* tetragonal niobium monohydride(001) surface (I4/mmm), 5.9-Å-thick slab: GGA-PBEsol γ$_{surf}$ 2.73 J m⁻²
* scheelite zirconium germanate, substitutional Ga impurity at the Ge site, 1 of 4 replaced: GGA-PBEsol total spin magnetic moment of the cell 0.999 Bohr magnetons, maximum site-projected spin moment 0.096 Bohr magnetons
* monoclinic hafnium titanium vanadium oxide Hf$_{2}$TiVO$_{8}$ (P2/m): GGA-PBEsol lattice constant a 4.675 Å, cell parameter along the b axis 3.086 Å, lattice parameter c 9.351 Å
* WMoS4, In substituting for Mo in a sheet, under +1% of biaxial strain in its plane, 16.7% In: GGA-PBE valence band maximum below the vacuum level 5.34 eV
* tetragonal lithium nitride hydride(110) surface (I4$_{1}$/a), 6.8-Å-thick slab: HSE06@PBE computed minimum direct band gap 2.873 eV
* Ba2YScSe5 (Cmc21): PET-MAD-S 1.6 (machine-learned potential) mean atomic volume 29.9 Å3/atom
* Mg3B2O6 (Pnnm), neutral H interstitial, 44-atom cell: GGA-PBEsol total spin magnetic moment of the cell 1 Bohr magnetons, maximum site-projected spin moment 0.190 Bohr magnetons
* trigonal Ga$_{2}$Al$_{4}$AsPSb$_{4}$ (P3m1): PET-OMat-S+D3(BJ) (machine-learned potential) G$_{VRH}$ 31.37 GPa, Young's modulus (Voigt–Reuss–Hill average) 79.83 GPa, single-crystal elastic constant C11 106.1 GPa, single-crystal elastic constant C12 38.31 GPa, single-crystal elastic constant C13 30.11 GPa, single-crystal elastic constant C33 117.0 GPa
* orthorhombic Ti$_{4}$CN (F222): MACE-MPA-0 (machine-learned potential) mean atomic volume 13.1 Å3/atom
* monoclinic Sr$_{2}$CN$_{2}$Cl$_{2}$(010) surface (C2/m), 8.5-Å-thick slab: r2SCAN+D4 (remark: doubtful: it includes the strain energy of another functional's geometry) γ$_{surf}$ 0.53 J m⁻²
* trigonal cobalt nickel telluride CoNiTe$_{4}$ (P$\bar{3}$m1): GGA-PBE (remark: without LO-TO splitting) highest optical phonon frequency at Γ 226 1/cm
* hexagonal Li-Ag compound Li$_{3}$Ag(0001) surface (P6$_{3}$/mmc), 11.6-Å-thick slab: RPBE work function Φ 3.32 eV
* Pb4SnSe5 (R-3m), (11-20) surface, 8.7 Å film: DFT-LDA conduction band minimum below the vacuum level 4.03 eV
* rhombohedral lithium niobium bismuth oxide Li$_{2}$NbBiO$_{6}$(11$\bar{2}$0) surface (R$\bar{3}$), 5.3-Å-thick slab: GGA-PBE conduction band minimum below the vacuum level 5.68 eV
* lautite (CuAsS) (Pnma), neutral As interstitial, 24-atom cell, from the pure elements: r2SCAN meta-GGA (remark: doubtful: it includes the strain energy of another functional's geometry) formation energy E$_{f}$ 2.90 eV
* tetragonal Cu-Au-Sn compound CuAuSn (I4/mmm): GGA-PBE mean atomic volume 18.7 Å3/atom